Simulation summary

| crystal | symmetry | theory | distance to the next valence band [eV] |
|---|---|---|---|
| BaHfH6 | P2/c | r2SCAN | 0.44 |
| CdCsTbTe$_3$ | Cmcm, orthorhombic | r2SCAN+rVV10 | 0.05 |